compound & space group & case & functional & remark & result \\
\hline
H$_{2}$MnO$_{2}$ & - & 2D slab, +2% biaxial strain in its plane & PW91 & - & min. optical phonon freq. at Γ (imag. as negative) 211.6 1/cm \\
Co-Ni compound Co$_{3}$Ni$_{2}$ & C2/m & - & EAM (force field) & - & volume per atom 11 Å3/atom \\
CSi$_{3}$ & Fmm2 & - & DFT (PBE) & - & DOS near E$_{F}$ (about ±0.2 eV) 0.114 states/eV per atom; Voigt–Reuss–Hill shear modulus 65.29 GPa; E$_{Hill}$ 165.2 GPa \\
ScGaN2 & P4/mmm & at 6 GPa & SevenNet-0 (machine-learned potential) & - & B$_{0}$ 246 GPa \\
DyFe8Co4 & #139 & - & DFT (PBE) & - & cell parameter a 8.395 Å; unit cell dimension c 4.660 Å \\
BiVO$_{2}$Se$_{2}$ & Cmmm & on the lattice of BiTaO2Se2 & optB88-vdW & - & net magnetization 0.1 μ_B/atom \\
tungsten molybdenum selenide WMoSe$_{4}$ & P$\bar{3}$m1 & - & DFT (PBEsol) & doubtful: it includes the strain energy of another functional's geometry & heat of formation -0.7 eV per atom \\
thorium copper silicide ThCu$_{2}$Si$_{2}$ & P4/nmm & - & DFT (r2SCAN) & - & crystallographic density D$_{x}$ 8.323 g/cm³; avg. NN distance r$_{NN}$ 2.543 Å; cell parameter a 4.128 Å; unit cell dimension c 9.727 Å; d$_{avg}$ (Si site to first-shell neighbours) 2.405 Å \\
Co$_{2}$AsSb & Cm & - & revPBE & - & DOS near E$_{F}$ (about ±0.4 eV) 0.655 states/eV per atom \\
BiNaF4 & R-3m & - & DFT (LDA) & - & min. optical phonon freq. at Γ (imag. as negative) 87.41 1/cm; average ε$_{∞}$ 2.838; zero-frequency electronic refractive index (directional average) 1.685; extraordinary minus ordinary refractive index -0.033 \\
rhombohedral aluminum trifluoride & - & +1.5% shear strain between [1-100] and [11-20] & DFT (PBEsol) & without LO-TO splitting & highest-frequency Γ mode without LO–TO splitting 694 1/cm \\
lanthanum cobalt oxide (LaCoO$_{3}$) & Imma & - & DFT (LDA) & - & DOS near E$_{F}$ (about ±0.2 eV) 0.643 states/eV per atom; maximum site-projected spin moment 0.000 μB \\
In3BAs4 & Pm & - & DFT (PBE) & - & distance from boron to the closest atom in its first coordination shell 2.102 Å; maximum first-shell B–neighbour separation r$_{max}$ 2.371 Å \\
VSnPtSe6 & P3m1 & +1% uniaxial strain along [11-20] & rev-vdW-DF2 & - & avg. transverse strain ε$_{T}$ -0.383 % \\
BaSrZrSnO$_{6}$ & P4/nmm & - & rigid-ion Morse (force field) & - & Voigt–Reuss–Hill shear modulus 94.72 GPa; E$_{Hill}$ 238.7 GPa; largest normal-mode wavenumber at the simulation cell's Brillouin-zone center 907.9 1/cm; energy difference ΔE with respect to the F$\bar{4}$3m ordered configuration -2.284 meV/atom; polycrystalline Poisson's ratio ν (Hill average) 0.260; polycrystalline longitudinal sound velocity 6.847 km/s \\
indium aluminum gallium sulfide In$_{2}$AlGaS$_{6}$ & P$\bar{6}$m2 & - & DFT (PBEsol) & - & crystallographic density D$_{x}$ 4.171 g/cm³; avg. NN distance r$_{NN}$ 2.429 Å; cell parameter a 3.948 Å; unit cell dimension c 15.30 Å; d$_{avg}$ (S site to first-shell neighbours) 2.465 Å \\
cobalt nickel silicide Co$_{3}$Ni$_{2}$Si$_{10}$ & C2/m & - & PET-OMat-S (machine-learned potential) & - & B$_{0}$ 154 GPa \\
zinc metasilicate (ZnSiO$_{3}$) & Imm2 & -1% biaxial strain in the (010) plane & PBEsol+D3 & - & CBM effective mass 0.35 m0 \\
germanium(IV) nitride (Ge$_{3}$N$_{4}$) & I$\bar{4}$3d & - & DFT (LDA) & - & volume per atom 11 Å3/atom \\
Zr-Zn compound ZrZn$_{2}$ & Fd$\bar{3}$m & on the lattice of TaZn2 & DFT (PBE) & - & electronic density of states at the Fermi level N(E$_{F}$) 1.376 states/eV per atom \\
Fe5Pt2Ni4Ag & Pmm2 & +1.5% shear strain between [010] and [001] & TPSS & - & calculated energy gap 0.0 eV \\
strontium zirconium tin oxide Sr$_{2}$ZrSnO$_{6}$ & P4/mmm & - & DFT (PBE) & - & heat of formation -2.7 eV per atom \\
Na$_{4}$PNF$_{2}$ & P3m1 & - & PET-MAD-S 1.6 (machine-learned potential) & without LO-TO splitting & highest-frequency Γ mode without LO–TO splitting 1013 1/cm \\
rock-salt ZrN & Fm-3m & - & SCAN & - & DOS near E$_{F}$ (about ±0.2 eV) 0.322 states/eV per atom; mean Fermi speed 10.45 10⁵ m/s \\